Computed values

Li2In(HPO4)(PO4) in P2_1, (011) facet / DFT-r2SCAN / E_surf 0.81 J m-2
KZn2(HPO4)(PO4) in P-1, (001) facet / DFT-r2SCAN / E_surf 0.34 J m-2
Mg4Rh7As6 in Im-3m, (211) facet / DFT-r2SCAN / E_surf 1.23 J m-2
As4S3 in Pnma, (201) surface / r2SCAN+rVV10 / E_surf 0.17 J m-2
orthorhombic Mn2B in Fddd, (001) facet / DFT-r2SCAN / E_surf 2.78 J m-2
Sr3Al2P4 in C2/c, (201) facet / DFT-r2SCAN / E_surf 0.72 J m-2
SrCaPb6 in P4/mmm, (100) facet / DFT-r2SCAN / E_surf 0.48 J m-2
Ba3Lu2O6 in I4/mmm, (100) surface / DFT-r2SCAN / E_surf 0.82 J m-2
CdCr2SeS3 in Imm2, (110) facet / DFT-r2SCAN / E_surf 0.70 J m-2
Li2SnSiS4 in I-42m, (101) surface / r2SCAN+rVV10 (remark: perhaps lowered by a distortion) / E_surf 0.68 J m-2
BaSrSiO4 in P2_1/m, (101) facet / DFT-r2SCAN / E_surf 0.62 J m-2
Co2AlGe in Fm-3m, (111) facet / DFT-r2SCAN / E_surf 1.85 J m-2
GdCrB4 in Pbam, (110) facet / r2SCAN+rVV10 / E_surf 3.13 J m-2
Mg2CdSe3 in Cc, (13-3) facet / DFT-r2SCAN / E_surf 0.49 J m-2
Ni2AlO4 in Fd-3m, (310) facet / DFT-r2SCAN / E_surf 1.54 J m-2
SrNi2GeAs in I4mm, (102) facet, non-spin-polarized / DFT-PBEsol / E_surf 1.01 J m-2
Na3SbO4 in P2/c, (011) facet / DFT-r2SCAN / E_surf 0.72 J m-2
Na4Sr2SiP4 in Cc, (20-1) facet / DFT-r2SCAN / E_surf 0.58 J m-2
Al5C3N in P6_3mc, (20-21) facet / DFT-r2SCAN (remark: may be polar) / E_surf 1.87 J m-2
HfMnFe4 in F-43m, (311) facet / DFT-r2SCAN / E_surf 2.28 J m-2
Mg6Ge2Si in Immm, (110) surface / DFT-r2SCAN / E_surf 0.66 J m-2
Fe3Cu in Pm-3m, (221) facet / DFT-r2SCAN / E_surf 2.32 J m-2
Au2Bi in Fd-3m, (111) surface / r2SCAN+D4 / E_surf 0.84 J m-2
Fe3Rh in P4/mmm, (210) facet / DFT-r2SCAN / E_surf 2.65 J m-2
Fe5GaAl4 in P4/mmm, (001) facet / DFT-r2SCAN / E_surf 1.92 J m-2
Ba3Sn2 in P4_32_12, (101) facet / DFT-r2SCAN / E_surf 0.57 J m-2
MgAl2GeN4 in Pmn2_1, (010) facet / DFT-r2SCAN / E_surf 1.99 J m-2
Al3BC3 in P6_3/mmc, (10-10) facet / DFT-r2SCAN / E_surf 1.67 J m-2
Si2BP in I2_12_12_1, (100) facet / DFT-r2SCAN / E_surf 1.52 J m-2
NdRhIn2 in Cmcm, (112) facet / DFT-PBEsol / E_surf 1.09 J m-2
stannite-type Cu2ZnGeS4, (110) facet / DFT-r2SCAN (remark: may be polar) / E_surf 0.62 J m-2
Y3Ni2Si2 in Pbcm, (111) facet / DFT-r2SCAN / E_surf 1.40 J m-2